SnSiO3 in R-3, holes; HSE06 + spin-orbit coupling; Seebeck coefficient at 900 K (doping 1e+18 per cm³): 530 μV/K; Seebeck coefficient at 900 K (doping 1e+19 per cm³): 333 μV/K; Seebeck coefficient at 900 K (doping 1e+20 per cm³): 154 μV/K
C16H14K2N6O5 in C2, p-type transport; r2SCAN + spin-orbit coupling (remark: The holes are so heavy that they may hop rather than move in bands, which the calculation assumes); Seebeck coefficient at 900 K (doping 1e+18 per cm³): 786 μV/K; Seebeck coefficient at 900 K (doping 1e+19 per cm³): 588 μV/K; Seebeck coefficient at 900 K (doping 1e+20 per cm³): 389 μV/K; Seebeck coefficient at 900 K (doping 1e+21 per cm³): 186 μV/K
NiFeTi2Sb2 in R3m, p-type transport; r2SCAN + spin-orbit coupling (remark: The undoped crystal's own electrons and holes change the coefficient by 10 μV/K or more up to 10¹⁹ per cm³ at 900 K, and the second set's often at heavier doping and lower temperature too. Those values hang on the gap, and on giving electrons and holes the same relaxation time. HSE06 gives these bands a gap of 1.50 eV); Seebeck coefficient at 900 K (doping 1e+18 per cm³): 338 μV/K; Seebeck coefficient at 900 K (doping 1e+19 per cm³): 591 μV/K; Seebeck coefficient at 900 K (doping 1e+20 per cm³): 424 μV/K; Seebeck coefficient at 900 K (doping 1e+21 per cm³): 236 μV/K
BiMg2SrSb in P3m1, p-type transport; HSE06 + spin-orbit coupling; Seebeck coefficient at 900 K (doping 1e+18 per cm³): 424 μV/K; Seebeck coefficient at 900 K (doping 1e+19 per cm³): 350 μV/K; Seebeck coefficient at 900 K (doping 1e+20 per cm³): 176 μV/K
Ta3LaO9 in C2/m, p-type transport; r2SCAN + spin-orbit coupling; Seebeck coefficient at 900 K (doping 1e+18 per cm³): 807 μV/K; Seebeck coefficient at 900 K (doping 1e+19 per cm³): 608 μV/K; Seebeck coefficient at 900 K (doping 1e+20 per cm³): 410 μV/K; Seebeck coefficient at 900 K (doping 1e+21 per cm³): 214 μV/K
Sc2Mo3O12 in Pbcn, electrons; r2SCAN + spin-orbit coupling; Seebeck coefficient at 900 K (doping 1e+18 per cm³): -735 μV/K; Seebeck coefficient at 900 K (doping 1e+19 per cm³): -537 μV/K; Seebeck coefficient at 900 K (doping 1e+20 per cm³): -339 μV/K; Seebeck coefficient at 900 K (doping 1e+21 per cm³): -148 μV/K
Al6Sr2O11 in Pnnm, free carriers (electrons); r2SCAN + spin-orbit coupling; Seebeck coefficient at 900 K (doping 1e+18 per cm³): -530 μV/K; Seebeck coefficient at 900 K (doping 1e+19 per cm³): -334 μV/K; Seebeck coefficient at 900 K (doping 1e+20 per cm³): -150 μV/K
Al6Ca4O12S in I-43m, p-type transport; HSE06 + spin-orbit coupling (remark: The holes are so heavy that they may hop rather than move in bands, which the calculation assumes); Seebeck coefficient at 900 K (doping 1e+18 per cm³): 829 μV/K; Seebeck coefficient at 900 K (doping 1e+19 per cm³): 630 μV/K; Seebeck coefficient at 900 K (doping 1e+20 per cm³): 431 μV/K; Seebeck coefficient at 900 K (doping 1e+21 per cm³): 228 μV/K
Mo3Te2Se2S2 in P3m1, free carriers (electrons); r2SCAN + spin-orbit coupling (remark: The undoped crystal's own electrons and holes change the coefficient by 10 μV/K or more up to 10²⁰ per cm³ at 300 K, up to 10²⁰ at 600 K and up to 10²⁰ at 900 K, and the second set's often at heavier doping and lower temperature too. Those values, of which some even have their sign reversed, hang on the overlap, and on giving electrons and holes the same relaxation time. r2SCAN can close a real gap. HSE06 gives these bands no gap); Seebeck coefficient at 900 K (doping 1e+18 per cm³): -1 μV/K; Seebeck coefficient at 900 K (doping 1e+19 per cm³): -2 μV/K; Seebeck coefficient at 900 K (doping 1e+20 per cm³): -16 μV/K; Seebeck coefficient at 900 K (doping 1e+21 per cm³): -34 μV/K
orthorhombic sodium perchlorate in Cmcm, free carriers (electrons); HSE06 + spin-orbit coupling; Seebeck coefficient at 900 K (doping 1e+18 per cm³): -566 μV/K; Seebeck coefficient at 900 K (doping 1e+19 per cm³): -369 μV/K; Seebeck coefficient at 900 K (doping 1e+20 per cm³): -182 μV/K
nevskite (bismuth monoselenide), free carriers (electrons); HSE06 + spin-orbit coupling; Seebeck coefficient at 900 K (doping 1e+18 per cm³): -45 μV/K; Seebeck coefficient at 900 K (doping 1e+19 per cm³): -47 μV/K; Seebeck coefficient at 900 K (doping 1e+20 per cm³): -64 μV/K; Seebeck coefficient at 900 K (doping 1e+21 per cm³): -55 μV/K
Y3AgO6 in P-1, electrons; HSE06 + spin-orbit coupling; Seebeck coefficient at 900 K (doping 1e+18 per cm³): -733 μV/K; Seebeck coefficient at 900 K (doping 1e+19 per cm³): -535 μV/K; Seebeck coefficient at 900 K (doping 1e+20 per cm³): -338 μV/K; Seebeck coefficient at 900 K (doping 1e+21 per cm³): -148 μV/K
cotunnite-type calcium hydride in Pnma, free carriers (electrons); r2SCAN + spin-orbit coupling; Seebeck coefficient at 900 K (doping 1e+18 per cm³): -727 μV/K; Seebeck coefficient at 900 K (doping 1e+19 per cm³): -529 μV/K; Seebeck coefficient at 900 K (doping 1e+20 per cm³): -332 μV/K; Seebeck coefficient at 900 K (doping 1e+21 per cm³): -152 μV/K
HoTlS2 in R-3m, free carriers (electrons); r2SCAN + spin-orbit coupling; Seebeck coefficient at 900 K (doping 1e+18 per cm³): -743 μV/K; Seebeck coefficient at 900 K (doping 1e+19 per cm³): -545 μV/K; Seebeck coefficient at 900 K (doping 1e+20 per cm³): -348 μV/K; Seebeck coefficient at 900 K (doping 1e+21 per cm³): -163 μV/K
elpasolite Rb2KGaF6 in Fm-3m, electrons; HSE06 + spin-orbit coupling; Seebeck coefficient at 900 K (doping 1e+18 per cm³): -548 μV/K; Seebeck coefficient at 900 K (doping 1e+19 per cm³): -351 μV/K; Seebeck coefficient at 900 K (doping 1e+20 per cm³): -166 μV/K
TaSr2O3N in Cmcm, p-type transport; HSE06 + spin-orbit coupling; Seebeck coefficient at 900 K (doping 1e+18 per cm³): 629 μV/K; Seebeck coefficient at 900 K (doping 1e+19 per cm³): 430 μV/K; Seebeck coefficient at 900 K (doping 1e+20 per cm³): 233 μV/K; Seebeck coefficient at 900 K (doping 1e+21 per cm³): 63 μV/K
Al4SiC4 in P63mc, holes; HSE06 + spin-orbit coupling; Seebeck coefficient at 900 K (doping 1e+18 per cm³): 766 μV/K; Seebeck coefficient at 900 K (doping 1e+19 per cm³): 567 μV/K; Seebeck coefficient at 900 K (doping 1e+20 per cm³): 368 μV/K; Seebeck coefficient at 900 K (doping 1e+21 per cm³): 168 μV/K
ordered SnTe0.25S0.75 in Pm, p-type transport; r2SCAN + spin-orbit coupling (remark: The undoped crystal's own electrons and holes change the coefficient by 10 μV/K or more up to 10¹⁸ per cm³ at 600 K and up to 10¹⁹ at 900 K, and the second set's often at heavier doping and lower temperature too. Those values hang on the gap, and on giving electrons and holes the same relaxation time. r2SCAN usually makes a gap too narrow. HSE06 gives these bands a gap of 0.67 eV); Seebeck coefficient at 900 K (doping 1e+18 per cm³): 84 μV/K; Seebeck coefficient at 900 K (doping 1e+19 per cm³): 302 μV/K; Seebeck coefficient at 900 K (doping 1e+20 per cm³): 175 μV/K; Seebeck coefficient at 900 K (doping 1e+21 per cm³): 62 μV/K
SnPO4F in Pnma, free carriers (electrons); HSE06 + spin-orbit coupling; Seebeck coefficient at 900 K (doping 1e+18 per cm³): -544 μV/K; Seebeck coefficient at 900 K (doping 1e+19 per cm³): -347 μV/K; Seebeck coefficient at 900 K (doping 1e+20 per cm³): -164 μV/K
TiNaKO3 in C2/c, free carriers (electrons); HSE06 + spin-orbit coupling (remark: The electrons are so heavy that they may hop rather than move in bands, which the calculation assumes); Seebeck coefficient at 900 K (doping 1e+18 per cm³): -818 μV/K; Seebeck coefficient at 900 K (doping 1e+19 per cm³): -620 μV/K; Seebeck coefficient at 900 K (doping 1e+20 per cm³): -422 μV/K; Seebeck coefficient at 900 K (doping 1e+21 per cm³): -223 μV/K
MgSi2B12 in Pnma, p-type transport; r2SCAN + spin-orbit coupling; Seebeck coefficient at 900 K (doping 1e+18 per cm³): 736 μV/K; Seebeck coefficient at 900 K (doping 1e+19 per cm³): 537 μV/K; Seebeck coefficient at 900 K (doping 1e+20 per cm³): 339 μV/K; Seebeck coefficient at 900 K (doping 1e+21 per cm³): 144 μV/K
BaSiN2 in Cmce, p-type transport; HSE06 + spin-orbit coupling; Seebeck coefficient at 900 K (doping 1e+18 per cm³): 745 μV/K; Seebeck coefficient at 900 K (doping 1e+19 per cm³): 547 μV/K; Seebeck coefficient at 900 K (doping 1e+20 per cm³): 352 μV/K; Seebeck coefficient at 900 K (doping 1e+21 per cm³): 172 μV/K
thorium nitride chloride in P4/nmm, p-type transport; r2SCAN + spin-orbit coupling; Seebeck coefficient at 900 K (doping 1e+18 per cm³): 805 μV/K; Seebeck coefficient at 900 K (doping 1e+19 per cm³): 606 μV/K; Seebeck coefficient at 900 K (doping 1e+20 per cm³): 408 μV/K; Seebeck coefficient at 900 K (doping 1e+21 per cm³): 211 μV/K
Ca2SrPN in P4/mmm, free carriers (electrons); r2SCAN + spin-orbit coupling (remark: The undoped crystal's own electrons and holes change the coefficient by 10 μV/K or more up to 10¹⁸ per cm³ at 900 K, and the second set's often at heavier doping and lower temperature too. Those values hang on the gap, and on giving electrons and holes the same relaxation time. r2SCAN usually makes a gap too narrow. HSE06 gives these bands a gap of 1.17 eV); Seebeck coefficient at 900 K (doping 1e+18 per cm³): -420 μV/K; Seebeck coefficient at 900 K (doping 1e+19 per cm³): -339 μV/K; Seebeck coefficient at 900 K (doping 1e+20 per cm³): -169 μV/K
CaAs2O6 in P-31m, p-type transport; HSE06 + spin-orbit coupling (remark: The holes are so heavy that they may hop rather than move in bands, which the calculation assumes); Seebeck coefficient at 900 K (doping 1e+18 per cm³): 920 μV/K; Seebeck coefficient at 900 K (doping 1e+19 per cm³): 721 μV/K; Seebeck coefficient at 900 K (doping 1e+20 per cm³): 523 μV/K; Seebeck coefficient at 900 K (doping 1e+21 per cm³): 325 μV/K
Al2SrSiO3N2 in P212121, free carriers (electrons); HSE06 + spin-orbit coupling; Seebeck coefficient at 900 K (doping 1e+18 per cm³): -517 μV/K; Seebeck coefficient at 900 K (doping 1e+19 per cm³): -321 μV/K; Seebeck coefficient at 900 K (doping 1e+20 per cm³): -143 μV/K
PtSrGeO5 in C2/c, free carriers (electrons); HSE06 + spin-orbit coupling; Seebeck coefficient at 900 K (doping 1e+18 per cm³): -644 μV/K; Seebeck coefficient at 900 K (doping 1e+19 per cm³): -447 μV/K; Seebeck coefficient at 900 K (doping 1e+20 per cm³): -255 μV/K; Seebeck coefficient at 900 K (doping 1e+21 per cm³): -105 μV/K
SrZn2O3 in Immm, holes; r2SCAN + spin-orbit coupling; Seebeck coefficient at 900 K (doping 1e+18 per cm³): 764 μV/K; Seebeck coefficient at 900 K (doping 1e+19 per cm³): 566 μV/K; Seebeck coefficient at 900 K (doping 1e+20 per cm³): 368 μV/K; Seebeck coefficient at 900 K (doping 1e+21 per cm³): 173 μV/K
Li8N2Se in I41md, p-type transport; HSE06 + spin-orbit coupling; Seebeck coefficient at 900 K (doping 1e+18 per cm³): 854 μV/K; Seebeck coefficient at 900 K (doping 1e+19 per cm³): 656 μV/K; Seebeck coefficient at 900 K (doping 1e+20 per cm³): 457 μV/K; Seebeck coefficient at 900 K (doping 1e+21 per cm³): 258 μV/K
GaCu2BS4 in I-4, p-type transport; HSE06 + spin-orbit coupling; Seebeck coefficient at 900 K (doping 1e+18 per cm³): 786 μV/K; Seebeck coefficient at 900 K (doping 1e+19 per cm³): 588 μV/K; Seebeck coefficient at 900 K (doping 1e+20 per cm³): 391 μV/K; Seebeck coefficient at 900 K (doping 1e+21 per cm³): 202 μV/K
ZnBa2N2 in I4/mmm, p-type transport; HSE06 + spin-orbit coupling; Seebeck coefficient at 900 K (doping 1e+18 per cm³): 745 μV/K; Seebeck coefficient at 900 K (doping 1e+19 per cm³): 577 μV/K; Seebeck coefficient at 900 K (doping 1e+20 per cm³): 383 μV/K; Seebeck coefficient at 900 K (doping 1e+21 per cm³): 206 μV/K
TaSr3LiO6 in R-3c, p-type transport; HSE06 + spin-orbit coupling; Seebeck coefficient at 900 K (doping 1e+18 per cm³): 843 μV/K; Seebeck coefficient at 900 K (doping 1e+19 per cm³): 644 μV/K; Seebeck coefficient at 900 K (doping 1e+20 per cm³): 446 μV/K; Seebeck coefficient at 900 K (doping 1e+21 per cm³): 250 μV/K